First-principles data

| Formula | Functional | Remark | Result |
|---|---|---|---|
| a-Ga-Zn-O (Ga:Zn = 1:5) containing an H_i defect | HSE06 (relaxed in HSE06) | a learned potential made the glass; not checked against measurements; the RPA puts such levels lower in energy | inter-sample SD of the (+1/-1) defect transition level from each charge state's minimum-energy site (non-hydride configurations excluded at q = -1) 0.14 eV |
| H interstitial in amorphous In-Hf-Zn-O (In:Hf:Zn = 3:1:2) | HISS | a learned potential made the glass; not checked against measurements; some of its traps are shallow in r2SCAN, and may ionise in a larger cell | standard deviation over samples of the +1/-1 transition level, between each charge's most stable site 0.25 eV |
| a-In-Ge-O (In:Ge = 5:1) containing an H_i defect | r²SCAN | a learned potential made the glass; not checked against measurements; the RPA puts such levels lower in energy; some of its traps are shallow in r2SCAN, and may ionise in a larger cell | standard deviation over samples of the +1/-1 transition level, between each charge's most stable site 0.15 eV |
| V_O defect in amorphous In-Ga-Zn oxide, In/Ga/Zn = 2/1/2 | HSE06 (relaxed in HSE06) | a learned potential made the glass; not checked against measurements; the RPA puts such levels lower in energy | standard deviation over samples of the +2/0 transition level, between each charge's most stable site 0.17 eV |